Calculated properties

According to r²SCAN, Lu5BiSe4 (space group Immm) has a bulk elastic modulus of 83 GPa. At the GGA-PBEsol level, orthorhombic BaCu₂O₃ (barium copper oxide) (space group Cmmm, no. 65) (remark: doubtful) shows a theoretical density of 5.871 g/cm³.